Task: estimate the LAK on r2SCAN geometries result for an O atom (bonded to 2 Ga and 1 Zn; 2.88 Å from the defect) at interstitial H (charge -1; as H on metal; nearest metals Ga at 1.6 Å, Zn at 2.4 Å, Zn at 2.4 Å, Zn at 2.8 Å and In at 3.0 Å) in low-density a-InGaZnO4 model with ρ = 5.24 g·cm⁻³ (remark: such values missed their lab check; a learned potential made the glass; usually not the lowest form at this charge).
Answer: NQCC C_Q for ¹⁷O 3.75 MHz